WS3 (tungsten(VI) sulfide) [Pm-3m], P = 4 GPa / PET-OMat-S (machine-learned potential) / enthalpy relative to the P6/mmm phase: -1.80 meV/atom